First-principles data

With DFT (r2SCAN), we obtain for neutral antisite gallium on the zinc sublattice (site 3 of 3) in Sr₂Zn₄Ga₃Ge (C222, #21) (supercell size: 30 atoms, reference: pure elements) a formation energy of -0.2 eV.
Calculations on a neutral vacant nickel site (site 1 of 3) in Ru₂CoNi₃Al₆ (P3m1, #156) (supercell size: 36 atoms, reference: pure elements) with DFT (PBEsol) yield a formation energy of 0.9 eV.